Calculations on the (201) surface of Ag2CuTaTe4 in P-42m with r2SCAN meta-GGA (remark: may be polar) yield a surface formation energy of 0.5 J/m^2.
With r²SCAN+rVV10, we obtain for the (0001) surface of rhombohedral SnAlNaP<sub>2</sub> in R3m (remark: may be polar) a surface formation energy of 0.6 J/m^2.
With r2SCAN meta-GGA, we obtain for the (115) surface of orthorhombic Ga<sub>3</sub>Ta<sub>2</sub>Ge in Amm2 a surface formation energy of 1.7 J/m^2.
Calculations on the (0001) surface of trigonal Mg<sub>2</sub>SrP<sub>2</sub> in P-3m1 with r2SCAN meta-GGA yield a surface formation energy of 0.8 J/m^2.
With r²SCAN+rVV10, we obtain for the (010) surface of orthorhombic Ta<sub>3</sub>TiS<sub>6</sub> in Cmcm a surface formation energy of 1.3 J/m^2.
Calculations on the (010) face of Cs1 Dy1 Se3 Zn1 in No. 63 (another cut) with r²SCAN+rVV10 yield a surface formation energy of 0.5 J/m^2.
With r2SCAN meta-GGA, we obtain for the (111) surface of orthorhombic W<sub>2</sub>TaB<sub>3</sub> in Cmcm a surface formation energy of 2.7 J/m^2.
With r2SCAN meta-GGA, we obtain for the (11-23) surface of rhombohedral Al<sub>8</sub>B<sub>4</sub>C<sub>3</sub> in R-3c (remark: may be polar) a surface formation energy of 1.7 J/m^2.
With r²SCAN+rVV10, we obtain for the (01-12) surface of rhombohedral W<sub>6</sub>TeBr<sub>3</sub>Cl<sub>7</sub> in R32 (remark: may be polar) a surface formation energy of 0.3 J/m^2.
Calculations on the (210) surface of Ti13Mo4Pt15N6 in Pm-3m with r2SCAN meta-GGA yield a surface formation energy of 2.5 J/m^2.
Calculations on the (12-2) surface of triclinic BeMg<sub>11</sub>Si<sub>12</sub>As<sub>24</sub> in P1 with r2SCAN meta-GGA yield a surface formation energy of 0.7 J/m^2.
Calculations on the (100) surface of Zr3GeO7 in C2/c with r2SCAN meta-GGA yield a surface formation energy of 0.0 J/m^2.